1. K2S3 (Cmc21), (100) surface, 3.6 Å film: PBE0@PBE calculated band gap 3.60 eV
2. triclinic MoCrB8 (P-1): DFT (PBEsol) calculated band gap 0.00 eV
3. monoclinic InGa5Te6 (Cm), 2D form, 1 layer: PBE0@PBE calculated band gap 2.82 eV
4. zinc-blende GaP (110), 15.4 Å film: DFT (PBEsol) calculated band gap 0.99 eV [observed: bulk GaP (zinc blende, F-43m): band gap 2.26 eV (indirect)]